Calculated properties

Crystal & Space group & System & Method & Remark & Result \\
\hline
Co$_5$Ni$_3$ & #65 & ε_[100] = +0.75%, uniaxial & MEAM (force field) & - & ΔE vs. the undeformed cell 0.363 meV atom⁻¹; uniaxial stress (tension positive) 1.411 GPa \\
MgCdGe & #216 & ε_[111] = +0.75%, uniaxial & MS0 & - & ΔE vs. the undeformed cell 0.145 meV atom⁻¹; uniaxial stress (tension positive) 0.432 GPa \\
NbMo7 & P4/mmm & +2.4% shear strain between [100] and [001] & MACE-MPA-0 (machine-learned potential) & - & ΔE vs. the undeformed cell 2.324 meV atom⁻¹; shearing stress 1.957 GPa \\
Rh$_2$CoPtAl$_4$ & #166 & +1% biaxial strain parallel to (0001) & r2SCAN meta-GGA & doubtful & ΔE vs. the undeformed cell 3.242 meV atom⁻¹; average in-plane stress (tensile positive) 3.891 GPa \\
Na5CuN2 & I4/mmm & +1% uniaxial strain along [001], other dimensions held & MACE-MPA-0 (machine-learned potential) & - & ΔE vs. the undeformed cell 0.641 meV atom⁻¹; uniaxial stress (tension positive) 0.852 GPa \\
2H-molybdenum(IV) telluride & - & [1-100]–[0001] shear strain: +2.25% & r²SCAN+rVV10 & - & ΔE vs. the undeformed cell 0.732 meV atom⁻¹; shearing stress 0.394 GPa \\
MnFe$_3$Pd$_3$Ni & #25 & +0.8% biaxial strain parallel to (001) & SevenNet-l3i5 (machine-learned potential) & - & ΔE vs. the undeformed cell 1.466 meV atom⁻¹; average in-plane stress (tensile positive) 2.267 GPa \\
HgPtF6 & #148 & [0001] axis strained uniaxially by -1.6% & SevenNet-0 (machine-learned potential) & - & ΔE vs. the undeformed cell 0.279 meV atom⁻¹; uniaxial stress (tension positive) -0.349 GPa \\
SrTa$_2$O$_6$ (strontium metatantalate) & #123 & +1% biaxial strain parallel to (001) & PET-OMAD-S (machine-learned potential) & - & ΔE vs. the undeformed cell 3.662 meV atom⁻¹; average in-plane stress (tensile positive) 4.233 GPa \\
Ag$_3$InSnBi & #146 & [0001]–[1-100] shear strain: +1.5% & DFT (PBEsol) & doubtful: the cells may differ in a second way, such as a distortion that only some of them made, so their differences needn't come from the stated change & ΔE vs. the undeformed cell -0.043 meV atom⁻¹; shearing stress 0.019 GPa \\
SnGe4Se5 & C2/m & -0.5% uniaxial strain along [100] & MACE-MPA-0 (machine-learned potential) & - & ΔE vs. the undeformed cell 0.082 meV atom⁻¹; uniaxial stress (tension positive) -0.217 GPa \\
SrSi2-type barium silicide & - & -0.75% biaxial strain parallel to (001) & SevenNet-0 (machine-learned potential) & - & ΔE vs. the undeformed cell 0.031 meV atom⁻¹; average in-plane stress (tensile positive) -0.034 GPa \\
CdHg4Se3STe & C2221 & -2% biaxial strain in the (010) plane & Stillinger-Weber (force field) & - & ΔE vs. the undeformed cell 4.451 meV atom⁻¹; average in-plane stress (tensile positive) -1.264 GPa \\
MgZn4Se4Te & Imm2 & -2.4% biaxial strain in the (001) plane & DFT (PBEsol) & - & ΔE vs. the undeformed cell 6.576 meV atom⁻¹; average in-plane stress (tensile positive) -1.778 GPa \\
UCo$_2$Ni$_2$Sn & #44 & +2.4% biaxial strain parallel to (100) & DFT (PBEsol) & - & ΔE vs. the undeformed cell 11.79 meV atom⁻¹; average in-plane stress (tensile positive) 5.688 GPa \\
YAP (yttrium monoaluminate) & - & +1% biaxial strain parallel to (001) & PET-MAD-S 1.6 (machine-learned potential) & - & ΔE vs. the undeformed cell 2.307 meV atom⁻¹; average in-plane stress (tensile positive) 3.575 GPa \\
K$_2$PdHg$_2$Cl$_8$ & #12 & +1.5% biaxial strain parallel to (100) & r2SCAN meta-GGA & - & ΔE vs. the undeformed cell 0.584 meV atom⁻¹; average in-plane stress (tensile positive) 0.382 GPa \\
InGa$_3$BP$_5$ & #160 & -1.5% biaxial strain parallel to (11-20) & DFT (PBEsol) & - & ΔE vs. the undeformed cell 5.201 meV atom⁻¹; average in-plane stress (tensile positive) -2.858 GPa \\
Mn4WNb & #164 & (0001) plane strained biaxially by +2% & PET-MAD-S 1.6 (machine-learned potential) & - & ΔE vs. the undeformed cell 9.661 meV atom⁻¹; average in-plane stress (tensile positive) 5.626 GPa \\
zinc-blende ZnSe & F-43m & +1.2% shear strain between [110] and [001] & Stillinger-Weber (force field) & - & ΔE vs. the undeformed cell 0.309 meV atom⁻¹; shearing stress 0.363 GPa \\
HfSn$_2$TiS$_8$ & #12 & +3.6% (001) biaxial strain, out-of-plane dimension fixed & PET-MAD-S 1.6 (machine-learned potential) & - & ΔE vs. the undeformed cell 20.16 meV atom⁻¹; average in-plane stress (tensile positive) 3.674 GPa \\
V$_2$O$_5$ (divanadium pentoxide) & #55 & [010]–[001] shear strain: +4.5% & r2SCAN meta-GGA & - & ΔE vs. the undeformed cell 3.208 meV atom⁻¹; shearing stress 1.716 GPa \\
Al4IrNiLu2 & #38 & (010) plane strained biaxially by +3% & MACE-MPA-0 (machine-learned potential) & - & ΔE vs. the undeformed cell 11.77 meV atom⁻¹; average in-plane stress (tensile positive) 3.345 GPa \\
Ba2OTe & P4/nmm & -3% biaxial strain in the (001) plane & MACE-MPA-0+D3(BJ) (machine-learned potential) & - & ΔE vs. the undeformed cell 19.60 meV atom⁻¹; average in-plane stress (tensile positive) -3.465 GPa \\
BaIn$_2$O$_4$ & #11 & +1.6% biaxial strain parallel to (100) & SevenNet-0 (machine-learned potential) & - & ΔE vs. the undeformed cell 4.286 meV atom⁻¹; average in-plane stress (tensile positive) 2.535 GPa \\
Rh$_2$RuAl$_4$ & #160 & -1% biaxial strain parallel to (0001) & DFT (PBEsol) & - & ΔE vs. the undeformed cell 3.034 meV atom⁻¹; average in-plane stress (tensile positive) -3.426 GPa \\
Y3ScO6 & R3 & +1.6% uniaxial strain along [0001], other dimensions held & DFT (PBEsol) & - & ΔE vs. the undeformed cell 2.001 meV atom⁻¹; uniaxial stress (tension positive) 2.959 GPa \\
Rh2USi2 & #69 & +2.25% biaxial (110) strain at constant perpendicular cell length & SevenNet-l3i5 (machine-learned potential) & - & ΔE vs. the undeformed cell 17.56 meV atom⁻¹; average in-plane stress (tensile positive) 7.162 GPa \\
N-diniobium pentoxide & - & -3.6% (001) biaxial strain, out-of-plane dimension fixed & PET-MAD-S 1.6 (machine-learned potential) & - & ΔE vs. the undeformed cell 41.45 meV atom⁻¹; average in-plane stress (tensile positive) -13.55 GPa \\
Lu$_3$InC & #221 & +1.6% (110) biaxial strain, out-of-plane dimension fixed & PET-OMat-S (machine-learned potential) & - & ΔE vs. the undeformed cell 7.339 meV atom⁻¹; average in-plane stress (tensile positive) 3.240 GPa \\
langasite-type La$_3$Ga$_5$SnO$_{14}$ & - & -1% biaxial strain parallel to (0001) & DFT (PBEsol) & - & ΔE vs. the undeformed cell 1.900 meV atom⁻¹; average in-plane stress (tensile positive) -2.100 GPa \\
Y$_3$RuSn$_3$Ge$_2$ & #189 & ε_[1-100] = -1.5%, uniaxial & PET-OMat-S (machine-learned potential) & - & ΔE vs. the undeformed cell 0.237 meV atom⁻¹; uniaxial stress (tension positive) -0.313 GPa \\